Calculated properties

Crystal & System & Method & Remark & Representative O-to-nearest-O distance [Å] & Representative nearest-N distance for O atoms [Å] & Representative nearest-Mo distance for O atoms [Å] & Representative N-to-nearest-N distance [Å] & Representative nearest-Mo distance for N atoms [Å] & Representative Mo-to-nearest-Mo distance [Å] \\
\hline
amorphous phase of Mo$_{45}$N$_{30}$O$_{25}$ & melt-quenched & GGA-PBEsol & a learned potential made the glass & 2.59 & 2.64 & 2.00 & 2.75 & 1.98 & 2.63 \\